Compound, Space group, Case, Method, Remark, Direction-averaged hole mass mh (harmonic mean) [mₑ]
GeClF₃, "Cmc2₁, #36", at 3 GPa, rVV10, doubtful, 2.375